Computed values

compound	system	functional	remark	Franck–Condon (vertical) charge transition level, 0 → -1, above the GaAs valence band edge [eV]	energy gained by relaxing the defect in charge state -1 from the geometry of charge state 0 [eV]	Franck–Condon (vertical) charge transition level, -1 → 0, above the GaAs valence band edge [eV]	energy gained by relaxing the defect in charge state 0 from the geometry of charge state -1 [eV]	mass-weighted displacement ΔQ between charge states 0 and -1 [amu^½ Å]
missing O atom near the interface of a HfO2 film on GaAs(110)	0.8 Å into the amorphous HfO2 from interface 1, the upper (110) face of GaAs against HfO2, at a site bonded to 1 Ga + 2 Hf	HSE06 hybrid DFT	one site in one model; a metastable level; the glass itself may hold the carrier; not converged with the cell's size; this method missed its lab check; includes rebonding	1.66	0.50	0.16	0.99	26.7